Q: What does RPBE on rescaled rev-vdW-DF2 geometries give for substitutional Al at the Ni site 4.0 Å below the Ni/Si-terminated NiSi(111) surface (cell edges b₀ < a₀ < c₀) (remark: the same calculation in rev-vdW-DF2 missed its lab check on pure metals)?
A: The substitution energy (Al taken from solid Al, Ni returned to ferromagnetic solid Ni) is 1.79 eV.

Task: estimate the HSE06-D3//r²SCAN+rVV10 result for BuOH adsorbed on α-cristobalite SiO2(101) with 4.9 single silanols per nm² (not dissociated, surface concentration 0.61E14 cm-2) (remark: the same calculation in r2SCAN+rVV10 missed its lab check).
Answer: adsorption energy (negative if bound) -0.99 eV

Q: What does r²SCAN+rVV10 give for one Al atom on free-standing monolayer 1H-WSe2 with one W vacancy (where it lands from above)?
A: The Bader charge of Al is 2.27 e, the Hirshfeld moment of Al is 0.08 μB, the net spin moment is 3 μB and the shortest Al-Se distance is 2.54 Å.

Q: What does rev-vdW-DF2 give for HCl on the (110) surface of molybdenum precovered with 10.7 oxygen atoms per nm² (cell cross-section 1.12 nm^2) (remark: an adsorbed state may be short-lived; the layer has a lower arrangement that the search missed)?
A: The net Bader charge on the adsorbate is 0.05 e, the work function change on adsorption is -0.10 eV and the highest harmonic wavenumber of the adsorbate is 2597 cm-1.